DFT results

We ran HSE06 hybrid DFT on the (100) surface of MnCuSbO6 (No. 102) (terminated by 3 O over CuMnSb, pattern: 2 of 2 that end so, from the bulk band edges) and found that its electron affinity is 7.0 eV. We ran r2SCAN meta-GGA on the (110) surface of Sr2Rh (Fm-3m) (ending in half a plane of Sr2Rh over Sr2Rh) and found that its work function is 2.5 eV. When F on O's site in Ta2O3(TeO3)2 (P21/c) (site 4e at 0.28 0.07 0.91) is calculated with r2SCAN with HSE06 band edges (remark: further charges may be stable), the zero phonon line (hole capture at charge 0) is 3.40 eV, the relaxation energy (hole capture at charge 0) is 1.64 eV, the mean phonon energy (hole capture at charge 0) is 47 meV, the classical barrier to nonradiative capture (hole capture at charge 0) is 0.47 eV, the emission peak if radiative (hole capture at charge 0) is 1.76 eV and the emission width at 300 K (hole capture at charge 0) is 0.77 eV. When Sc(i) in Sc2Se3 (No. 12) (in the growth environment that most promotes this defect) is calculated with r2SCAN with HSE06 band edges (remark: further charges may be stable), the formation energy with Fermi level in mid gap is -1.39 eV. When silicon dissolved at low concentration in Pt2Ca (No. 194) is calculated with r2SCAN meta-GGA (remark: it replaces Pt; with a chemical potential of -0.75 eV for the replaced atom), the heat of solution from its element is -1.18 eV. We ran HSE06 hybrid DFT on Cd vacancy in CdZnTe2 (Cm) (site 2a at 0.24 0 0.91) and found that its transition level above valence band (+2/+1) is 0.16 eV, its transition level below conduction band (+2/+1) is 1.68 eV, its transition level above valence band (-1/-2) is 0.65 eV and its transition level below conduction band (-1/-2) is 1.19 eV. When In on Si's site in In2Si2O7 (C2/m) is calculated with r2SCAN with HSE06 band edges, the transition level above valence band (+1/0) is 0.32 eV, the transition level below conduction band (+1/0) is 4.39 eV, the transition level above valence band (0/-1) is 1.46 eV and the transition level below conduction band (0/-1) is 3.25 eV. We ran r2SCAN with HSE06 band edges on Nb(Zr) in antipolar orthorhombic ZrO2 and found that its zero phonon line (hole capture at charge 0) is 3.92 eV, its relaxation energy (hole capture at charge 0) is 0.84 eV, its mean phonon energy (hole capture at charge 0) is 76 meV, its lower bound on the Huang Rhys factor (hole capture at charge 0) is 11.0, its classical barrier to nonradiative capture (hole capture at charge 0) is 2.84 eV and its emission peak if radiative (hole capture at charge 0) is 3.08 eV. We ran HSE06 hybrid DFT on interstitial H in Ruddlesden-Popper Sr2SnO4 (I4/mmm) and found that its transition level above valence band (+1/-1) is 3.46 eV and its transition level below conduction band (+1/-1) is 1.05 eV. We ran r2SCAN+rVV10 with HSE06 band edges on Br(i) in CdCsBr3 (No. 194) and found that its zero phonon line (electron capture at charge 0) is 2.29 eV, its relaxation energy (electron capture at charge 0) is 1.04 eV, its mean phonon energy (electron capture at charge 0) is 17 meV, its classical barrier to nonradiative capture (electron capture at charge 0) is 0.38 eV, its emission peak if radiative (electron capture at charge 0) is 1.26 eV and its emission width at 300 K (electron capture at charge 0) is 0.55 eV. When neutral v(W) in hexagonal WC (W-rich chemical potentials) is calculated with r2SCAN meta-GGA, the formation energy is 6.5 eV. We ran r2SCAN meta-GGA on the (100) surface of CaNaAsO4 (No. 62) (terminated by Ca over 2 O) and found that its outer atoms move out from slab middle (Ca) is -0.33 Å. When Hf(i) diffusion in GaP (No. 216) (zinc-blende, q=+4) is calculated with HSE06 hybrid DFT, the migration barrier (in all three dimensions) is 2.40 eV. When Nb(Si) in 3C-SiC is calculated with r2SCAN with HSE06 band edges (remark: further charges may be stable), the unpaired electrons (charge +1) is 0.00 and the unpaired electrons (charge 0) is 1. We ran r2SCAN with HSE06 band edges on Fe(Sn) in Sn2ZnCdCu4S8 (No. 111) (1d position, fractional coordinates 0.5, 0.5, 0) (remark: further charges may be stable) and found that its unpaired electrons (charge 0) is 4 and its unpaired electrons (charge -1) is 5. We ran r2SCAN meta-GGA on the (110) surface of Al3Ni2La (No. 63) (terminated by La over 2 Ni) and found that its work function is 2.3 eV.